Crystal & System & Method & Remark & Result \\
\hline
uncovered (111) face of rhodium & Si atom (in C4H12N2Si; bonded to 2 N, and to 3 Rh of the surface) of reacted SiH2(NMe2)2 (split into C4H12N2Si (on Rh) and 2 × H (on Rh)), coverage 1.01 × 10¹⁴ cm⁻² & RPBE ΔSCF on r²SCAN+rVV10 geometries & not checked against measurements; other products may be lower & core-level Si 2p3/2 binding-energy shift (relative to Si bonded to 2 H and 2 N in gaseous SiH2(NMe2)2, after adding the adsorbate-free surface's work function) -1.31 eV \\
clean (001) face of TiSi$_{2}$ in the C54 structure & Si atom (in H7NSi3; bonded to 2 H and N, and to Ti of the surface) of reacted trisilylamine (split into H8NSi3 (on Si and Ti) and H (on Si and Ti)), coverage 0.64 × 10¹⁴ cm⁻² & PBEsol ΔSCF on r²SCAN+rVV10 geometries & not checked against measurements; the thin slab distorts; the surface is metastable, as it has a lower form; other products may be lower & core-level Si 2p3/2 binding-energy shift (relative to Si bonded to 3 H and N in gaseous SiH3(NSi2H6), after adding the adsorbate-free surface's work function) -3.31 eV \\
F-terminated Si(100)-(2×1) (one F per dimer atom) & Si atom (bonded to 3 C and N) of intact adsorbed SiMe3(NMe2), coverage 0.85 × 10¹⁴ cm⁻² & r²SCAN ΔSCF on r²SCAN+rVV10 geometries & not checked against measurements & core-level Si 2p3/2 binding-energy shift (relative to Si bonded to N and 3 C in gaseous SiMe3(NMe2)) 1.41 eV; initial-state part of the Si 2p3/2 shift (relative to Si bonded to N and 3 C in gaseous SiMe3(NMe2)) 2.72 eV; final-state (screening) part of the Si 2p3/2 shift (relative to Si bonded to N and 3 C in gaseous SiMe3(NMe2)) -1.31 eV \\
(101) surface of α-cristobalite SiO$_{2}$ with a single-silanol density of 4.9 nm⁻² & Si atom (in SiH3; bonded to 3 H, and to O of the surface) of the adsorbed product of the step O-H* + Si2H6 → O-SiH3* + SiH4, coverage 0.61 × 10¹⁴ cm⁻² & HSE06 ΔSCF on r²SCAN+rVV10 geometries & not checked against measurements; the product may have lower forms & core-level Si 2p3/2 binding-energy shift (relative to Si bonded to 3 H and Si in gaseous Si2H6) 0.82 eV \\
uncovered (111) face of copper & Si atom (in H2ISi; bonded to 2 H and I, and to 3 Cu of the surface) of reacted SiH2I2 (split into H2ISi (on Cu) and I (on Cu)), coverage 1.14 × 10¹⁴ cm⁻² & r²SCAN ΔSCF on r²SCAN+rVV10 geometries & not checked against measurements; other products may be lower & core-level Si 2p3/2 binding-energy shift (relative to Si bonded to 2 H and 2 I in gaseous SiH2I2, after adding the adsorbate-free surface's work function) -3.28 eV; initial-state part of the Si 2p3/2 shift (relative to Si bonded to 2 H and 2 I in gaseous SiH2I2, after adding the adsorbate-free surface's work function) -0.37 eV; final-state (screening) part of the Si 2p3/2 shift (relative to Si bonded to 2 H and 2 I in gaseous SiH2I2, after adding the adsorbate-free surface's work function) -2.91 eV \\
uncovered (0001) face of ruthenium & Si atom (in Cl2Si; bonded to 2 Cl, and to 3 Ru of the surface) of reacted SiH2Cl2 (split into Cl2Si (on Ru) and 2 × H (on Ru)), coverage 0.99 × 10¹⁴ cm⁻² & RPBE ΔSCF on r²SCAN+rVV10 geometries & not checked against measurements; other products may be lower & core-level Si 2p3/2 binding-energy shift (relative to Si bonded to 2 H and 2 Cl in gaseous SiH2Cl2, after adding the adsorbate-free surface's work function) -3.62 eV \\
bare monoclinic HfO2(-111) & Si atom (in SiH3; bonded to 3 H, and to O of the surface) of reacted Si2H6 (split into SiH3 (on O) and SiH3 (on Hf)), coverage 0.76 per nm² & PBEsol ΔSCF on r²SCAN+rVV10 geometries & not checked against measurements; other products may be lower & core-level Si 2p3/2 binding-energy shift (relative to Si bonded to 3 H and Si in gaseous Si2H6) 0.21 eV \\
uncovered (110) face of molybdenum & Si atom (bonded to N and 3 C) of intact adsorbed SiMe3(NEt2), coverage 0.89 × 10¹⁴ cm⁻² & PBEsol ΔSCF on r²SCAN+rVV10 geometries & not checked against measurements; the hole is probably overscreened in this small cell & core-level Si 2p3/2 binding-energy shift (relative to Si bonded to N and 3 C in gaseous SiMe3(NEt2), after adding the adsorbate-free surface's work function) 0.22 eV \\
bare (0001) surface of α-Al$_{2}$O$_{3}$ & Si atom (bonded to H and 3 Cl, and to O of the surface) of intact adsorbed SiHCl3, coverage 0.73 × 10¹⁴ cm⁻² & HSE06 ΔSCF on r²SCAN+rVV10 geometries & not checked against measurements; at best metastable, as a reacted form is lower; a bond of the surface opens & core-level Si 2p3/2 binding-energy shift (relative to Si bonded to H and 3 Cl in gaseous SiHCl3) -0.73 eV \\
bare (110) face of RuAl & Si atom (in C5H16NSi2; bonded to N and 3 C) of reacted SiMe3(NHSiMe3) (split into C5H16NSi2 (on Ru) and CH3 (on Ru)), coverage 1.00 × 10¹⁴ cm⁻² & PBEsol ΔSCF on r²SCAN+rVV10 geometries & not checked against measurements; other products may be lower & core-level Si 2p3/2 binding-energy shift (relative to Si bonded to N and 3 C in gaseous SiMe3(NHSiMe3), after adding the adsorbate-free surface's work function) -0.31 eV \\
distorted, bare (100) slab of cubic TaN & Si atom (bonded to N of the surface) of reacted SiH4 (split into SiH2 (on N and Ta) and 2 × H (on Ta)), coverage 0.65 × 10¹⁴ cm⁻² & PBEsol ΔSCF on r²SCAN+rVV10 geometries & not checked against measurements; the thin slab distorts; the surface is metastable, as it has a lower form; the slab is probably too thin, so it may be 0.4 eV off; other products may be lower & core-level Si 2p3/2 binding-energy shift (relative to Si bonded to 4 H in gaseous SiH4, after adding the adsorbate-free surface's work function) -2.77 eV \\
a-InGaZnO$_{4}$ with OH coverage of 6.9 nm⁻² & Si atom (in Cl4HOSi2; bonded to 3 Cl and Si) of the adsorbed product of the step O-Si(SiCl3)Cl2* + H2O → O-Si(SiCl3)Cl(OH)* + HCl (earlier: Si2Cl6 binds at O-H and loses Cl as HCl; SiCl3 = trichlorosilyl), coverage 0.86 × 10¹⁴ cm⁻² & r²SCAN ΔSCF on r²SCAN+rVV10 geometries & not checked against measurements; one small patch, and a learned potential made the glass; the surface is metastable, as it has a lower form; the product may have lower forms & core-level Si 2p3/2 binding-energy shift (relative to Si bonded to 3 Cl and Si in gaseous Si2Cl6) -1.40 eV; initial-state part of the Si 2p3/2 shift (relative to Si bonded to 3 Cl and Si in gaseous Si2Cl6) -0.63 eV; final-state (screening) part of the Si 2p3/2 shift (relative to Si bonded to 3 Cl and Si in gaseous Si2Cl6) -0.77 eV \\
clean (010) face of orthorhombic NiSi (Pnma, shortest axis b) & Si atom (in H7NSi3; bonded to 2 H and N, and to Si and Ni of the surface) of reacted trisilylamine (split into H7NSi3 (on Ni and Si), H (on Si) and H (on Ni)), coverage 0.89 × 10¹⁴ cm⁻² & PBEsol ΔSCF on r²SCAN+rVV10 geometries & not checked against measurements; the thin slab distorts; the surface is metastable, as it has a lower form; other products may be lower & core-level Si 2p3/2 binding-energy shift (relative to Si bonded to 3 H and N in gaseous SiH3(NSi2H6), after adding the adsorbate-free surface's work function) -1.71 eV \\
Ir(111), with a quarter layer of O in fcc hollows (2×2) & Si atom (bonded to 2 H and 2 Cl) of intact adsorbed SiH2Cl2, coverage 0.98 per nm² & PBEsol ΔSCF on r²SCAN+rVV10 geometries & not checked against measurements; at best metastable, as a reacted form is lower & core-level Si 2p3/2 binding-energy shift (relative to Si bonded to 2 H and 2 Cl in gaseous SiH2Cl2, after adding the adsorbate-free surface's work function) -1.51 eV \\
bare NiAl(110) & Si atom (bonded to H and 3 N) of intact adsorbed SiH(NMe2)3, coverage 1.08 per nm² & PBEsol ΔSCF on r²SCAN+rVV10 geometries & not checked against measurements; at best metastable, as a reacted form is lower; the hole is probably overscreened in this small cell & core-level Si 2p3/2 binding-energy shift (relative to Si bonded to H and 3 N in gaseous SiH(NMe2)3, after adding the adsorbate-free surface's work function) 0.78 eV \\
CoSi$_{2}$(111) (bare, Si-Co-Si termination) & Si atom (bonded to O and 3 C) of intact adsorbed SiMe3(OMe), coverage 0.91 × 10¹⁴ cm⁻² & RPBE ΔSCF on r²SCAN+rVV10 geometries & not checked against measurements; the hole is probably overscreened in this small cell & core-level Si 2p3/2 binding-energy shift (relative to Si bonded to O and 3 C in gaseous SiMe3(OMe), after adding the adsorbate-free surface's work function) 0.38 eV \\
uncovered (110) face of tungsten & Si atom (bonded to 4 F, and to W of the surface) of intact adsorbed SiF4, coverage 0.88 × 10¹⁴ cm⁻² & PBEsol ΔSCF on r²SCAN+rVV10 geometries & not checked against measurements; partly dissociated, with a bond stretched by over 18%; at best metastable, as a reacted form is lower & core-level Si 2p3/2 binding-energy shift (relative to Si bonded to 4 F in gaseous SiF4, after adding the adsorbate-free surface's work function) -4.82 eV \\
bare (100) face of TiN & Si atom (in C3H9Si; bonded to 3 C, and to N of the surface) of the adsorbed product of the step SiMe3Cl → SiMe3* + Cl*, coverage 0.86 × 10¹⁴ cm⁻² & RPBE ΔSCF on r²SCAN+rVV10 geometries & not checked against measurements; the product may have lower forms & core-level Si 2p3/2 binding-energy shift (relative to Si bonded to 3 C and Cl in gaseous SiMe3Cl, after adding the adsorbate-free surface's work function) -2.68 eV \\
NH$_{2}$/NH-terminated β-Si$_{3}$N$_{4}$(0001) with 6.0 NH$_{2}$ nm⁻² and 6.0 NH nm⁻² & Si atom (bonded to 3 Cl and Si) of intact adsorbed Si2Cl6, coverage 0.67 × 10¹⁴ cm⁻² & PBEsol ΔSCF on r²SCAN+rVV10 geometries & not checked against measurements & core-level Si 2p3/2 binding-energy shift (relative to Si bonded to 3 Cl and Si in gaseous Si2Cl6) -2.52 eV \\